First-principles data

- amorphous indium zinc oxide with an atomic In:Zn ratio of 2:1, O atom (bonded to 3 In; 3.66 Å from the defect) at interstitial H (charge +1; as a hydroxyl; nearest metals In at 2.7 Å, In at 2.8 Å, Zn at 2.8 Å, In at 2.9 Å and In at 3.1 Å): HSE06 on r2SCAN geometries (remark: such values missed their lab check; a learned potential made the glass) C_Q(¹⁷O) 4.31 MHz
- a-InGaZnO (In:Ga:Zn = 3:2:1), O atom (neighbours Ga at 1.82 Å (which has 4 O), Zn at 1.95 Å (4 O), In at 2.10 Å (6 O); 3.83 Å from the defect) at an O vacancy holding one H (charge -1; as H on metal; the missing O was bonded to 1 In and 2 Ga; nearest metals Ga at 1.8 Å, In at 2.4 Å, Ga at 2.8 Å, In at 3.4 Å and Ga at 3.5 Å): HSE06 on r2SCAN geometries (remark: such values missed their lab check; a learned potential made the glass; it may ionize in a larger cell; metals trap two of the electrons, and in HSE06 such forms are almost never as stable as charge +1) C_Q(¹⁷O) 4.65 MHz, electric-field-gradient (EFG) asymmetry η 0.54
- a-InGaZnO (In:Ga:Zn = 1:2:1), O atom (bonded to 2 Ga and 1 Zn at 1.81 to 1.95 Å), defect-free, quenched sample 6: HSE06 on r2SCAN geometries (remark: such values missed their lab check; a learned potential made the glass) C_Q(¹⁷O) 5.09 MHz
- amorphous gallium zinc oxide with an atomic Ga:Zn ratio of 1:2, O atom (bonded to 4 Zn; 2.93 Å from the defect) at an O vacancy (charge +2; the missing O was bonded to 1 Ga and 3 Zn; nearest metals Zn at 2.3 Å, Zn at 2.4 Å, Zn at 2.7 Å, Ga at 3.0 Å and Ga at 3.5 Å): HSE06 on r2SCAN geometries (remark: such values missed their lab check; a learned potential made the glass) C_Q(¹⁷O) 1.02 MHz
- amorphous indium gallium oxide with an atomic In:Ga ratio of 2:1, O atom (bonded to 2 In and 2 Ga at 1.89 to 2.56 Å), defect-free, quenched sample 7: r2SCAN (remark: such values missed their lab check; a learned potential made the glass) C_Q(¹⁷O) -1.18 MHz, electric-field-gradient (EFG) asymmetry η 0.39
- a-InGaZnO (In:Ga:Zn = 1:4:1), O atom (bonded to 1 In, 2 Ga and 1 Zn; 2.44 Å from the defect) at an O vacancy holding one H (charge -1; as H on metal; the missing O was bonded to 1 In, 2 Ga and 1 Zn; nearest metals Ga at 1.7 Å, Zn at 2.1 Å, In at 2.3 Å, Ga at 2.6 Å and Ga at 3.4 Å): r2SCAN (remark: such values missed their lab check; a learned potential made the glass; metals trap two of the electrons, and in HSE06 such forms are almost never as stable as charge +1; includes a lasting rearrangement of the glass; the sign means little, as η is near 1) C_Q(¹⁷O) 1.74 MHz, electric-field-gradient (EFG) asymmetry η 0.91
- amorphous gallium zinc oxide with an atomic Ga:Zn ratio of 1:1, O atom (bonded to 1 Ga and 2 Zn at 1.80 to 1.96 Å) (the higher in coupling of 2 such), defect-free, quenched sample 7: r2SCAN (remark: such values missed their lab check; a learned potential made the glass) C_Q(¹⁷O) 5.68 MHz, electric-field-gradient (EFG) asymmetry η 0.52
- amorphous indium gallium oxide with an atomic In:Ga ratio of 1:5, O atom (neighbours Ga at 1.95 Å (which has 5 O), Ga at 2.01 Å (6 O), In at 2.07 Å (5 O), Ga at 2.26 Å (4 O); 2.57 Å from the defect) at interstitial H (charge -1; as H on metal; nearest metals Ga at 1.6 Å, In at 2.1 Å, Ga at 3.0 Å, Ga at 3.0 Å and Ga at 3.3 Å): r2SCAN (remark: such values missed their lab check; a learned potential made the glass; usually not the lowest form at this charge) C_Q(¹⁷O) 4.04 MHz, electric-field-gradient (EFG) asymmetry η 0.82